[La(H3SiO4)(H2O)7]²⁺ complex in water, square antiprismatic, singlet, ligand bound by 1 O, protonated at O ×3; ligand, in any protonation state: silicate by B3LYP-D4/C-PCM with no outer waters => O-H bond length of the most positive H 0.970 Å, zero-point energy 557.4 kJ/mol, coordination number of La 8
aqueous [Pd(NH2OH)2(H2O)2]²⁺, square planar, singlet, ligand bound by 2 amine N, protonated at O on N ×2; ligand, in any protonation state: hydroxylamine by B3LYP-D4/C-PCM with no outer waters => O-H bond length of the most positive H 0.974 Å, zero-point energy 364.5 kJ/mol, coordination number of Pd 4
aqueous [Zn(C6H5O3)(H2O)4]⁺ ion, octahedral, singlet, ligand bound by 1 carbonyl O and 1 phenolic O; ligand, in any protonation state: maltolate by B3LYP-D4/C-PCM with no outer waters => O-H bond length of the most positive H 0.971 Å, zero-point energy 521.0 kJ/mol, coordination number of Zn 6
aqueous [Ru(C2H3N)(H2O)5]³⁺, octahedral, doublet, ligand bound by 1 N; ligand, in any protonation state: acetonitrile by B3LYP-D4/C-PCM with no outer waters => O-H bond length of the most positive H 0.975 Å, zero-point energy 463.6 kJ/mol, coordination number of Ru 6
[Cu(C6H5O7)(OH)(H2O)]²⁻ dianion in the aqueous phase, distorted square pyramidal, doublet, ligand bound by 1 alcohol OH and 2 carboxyl O, protonated at coordinated alcohol O; ligand, in any protonation state: citrate by B3LYP-D4/C-PCM with no outer waters => O-H bond length of the most positive H 0.971 Å, zero-point energy 406.2 kJ/mol, coordination number of Cu 5
[Bi(NH3)(H2O)7]3+ cation in aqueous media, dodecahedral, singlet by B3LYP-D4/C-PCM with no outer waters => O-H bond length of the most positive H 0.972 Å, zero-point energy 543.4 kJ/mol, coordination number of Bi 8
aqueous [Ru(C5H7O2)(H2O)4]⁺ ion, octahedral, singlet, ligand bound by 2 carbonyl O; ligand, in any protonation state: acetylacetonate by B3LYP-D4/C-PCM with no outer waters (remark: a structure keeps a stray imaginary mode) => O-H bond length of the most positive H 0.972 Å, zero-point energy 558.6 kJ/mol, coordination number of Ru 6
aqueous [HfF(OH)2(H2O)4]⁺ ion, pentagonal bipyramidal, singlet by B3LYP-D4/C-PCM with no outer waters => O-H bond length of the most positive H 0.971 Å, zero-point energy 325.2 kJ/mol, coordination number of Hf 7
[Cu(C3H2O4)(OH)(H2O)2]- (solvent: water), square pyramidal, doublet, ligand bound by 2 carboxyl O; ligand, in any protonation state: malonate by B3LYP-D4/C-PCM with no outer waters => O-H bond length of the most positive H 0.971 Å, zero-point energy 300.3 kJ/mol, coordination number of Cu 5
aqueous [Ni(C2H7NO)2(H2O)2]²⁺, octahedral, triplet, ligand bound by 2 alcohol OH and 2 amine N, protonated at coordinated alcohol O ×2; ligand, in any protonation state: ethanolamine by B3LYP-D4/C-PCM with no outer waters => O-H bond length of the most positive H 0.971 Å, zero-point energy 664.4 kJ/mol, coordination number of Ni 6
aqueous [Fe(C2H2N3)(H2O)5]⁺ ion, octahedral, quintet, ligand bound by 1 ring N; ligand, in any protonation state: 1,2,4-triazole by B3LYP-D4/C-PCM with no outer waters => O-H bond length of the most positive H 0.971 Å, zero-point energy 447.4 kJ/mol, coordination number of Fe 6
aqueous [Sb(OH)2(H2O)2]⁺ ion, seesaw, singlet by B3LYP-D4/C-PCM with no outer waters => O-H bond length of the most positive H 0.974 Å, zero-point energy 193.8 kJ/mol, coordination number of Sb 4
[MoCl4(H2O)2]- (solvent: water), octahedral, quartet by B3LYP-D4/C-PCM with no outer waters => O-H bond length of the most positive H 0.973 Å, zero-point energy 140.5 kJ/mol, coordination number of Mo 6
[WF6(H2O)]⁰(aq), capped trigonal prismatic, singlet by B3LYP-D4/C-PCM with no outer waters => O-H bond length of the most positive H 0.975 Å, zero-point energy 104.9 kJ/mol, coordination number of W 7
[Ga(C6H5O7)(H2O)3]⁰(aq), octahedral, singlet, ligand bound by 1 alcohol O and 2 carboxyl O, protonated at carboxyl O; ligand, in any protonation state: citrate by B3LYP-D4/C-PCM with no outer waters => O-H bond length of the most positive H 0.973 Å, zero-point energy 510.9 kJ/mol, coordination number of Ga 6
[Ru(C3H6NO2)(H2O)4]²⁺ complex in water, octahedral, doublet, ligand bound by 1 amine N and 1 carboxyl O; ligand, in any protonation state: β-alaninate by B3LYP-D4/C-PCM with no outer waters => O-H bond length of the most positive H 0.974 Å, zero-point energy 534.2 kJ/mol, coordination number of Ru 6
[Zn(C4H2O4)(H2O)5]⁰(aq), octahedral, singlet, ligand bound by 1 carboxyl O; ligand, in any protonation state: maleate by B3LYP-D4/C-PCM with no outer waters => O-H bond length of the most positive H 0.971 Å, zero-point energy 478.9 kJ/mol, coordination number of Zn 6
aqueous [YCl2(H2O)6]⁺, dodecahedral, singlet by B3LYP-D4/C-PCM with no outer waters => O-H bond length of the most positive H 0.970 Å, zero-point energy 383.7 kJ/mol, coordination number of Y 8
[Ta(C3H6NO3)(OH)4]⁰(aq), octahedral, singlet, ligand bound by 1 alcohol O and 1 carboxyl O, protonated at amine N; ligand, in any protonation state: L-serinate by B3LYP-D4/C-PCM with no outer waters => O-H bond length of the most positive H 0.969 Å, zero-point energy 408.6 kJ/mol, coordination number of Ta 6
[In(CH4N2S)(H2O)5]3+ cation in aqueous media, octahedral, singlet, ligand bound by 1 S; ligand, in any protonation state: thiourea by B3LYP-D4/C-PCM with no outer waters => O-H bond length of the most positive H 0.974 Å, zero-point energy 491.8 kJ/mol, coordination number of In 6
aqueous [Mg(C2H4O7P2)(H2O)4]²⁻, octahedral, singlet, ligand bound by 2 phosphoryl O, protonated at alcohol O; ligand, in any protonation state: 1-hydroxyethane-1,1-diphosphonate by B3LYP-D4/C-PCM with no outer waters => O-H bond length of the most positive H 0.970 Å, zero-point energy 481.8 kJ/mol, coordination number of Mg 6
aqueous [In(C10H8N2)(H2O)4]³⁺, octahedral, singlet, ligand bound by 2 ring N; ligand, in any protonation state: 2,2′-bipyridine by B3LYP-D4/C-PCM with no outer waters => O-H bond length of the most positive H 0.974 Å, zero-point energy 683.8 kJ/mol, coordination number of In 6
[AsO3(HO2)]²⁻ dianion in the aqueous phase, tetrahedral, singlet, ligand bound by 1 O, protonated at O; ligand, in any protonation state: peroxide by B3LYP-D4/C-PCM with no outer waters => O-H bond length of the most positive H 0.998 Å, zero-point energy 65.9 kJ/mol, coordination number of As 4
[Cr(C6H5O7)(H2O)3]⁰(aq), octahedral, quartet, ligand bound by 1 alcohol O and 2 carboxyl O, protonated at carboxyl O; ligand, in any protonation state: citrate by B3LYP-D4/C-PCM with no outer waters => O-H bond length of the most positive H 0.973 Å, zero-point energy 509.6 kJ/mol, coordination number of Cr 6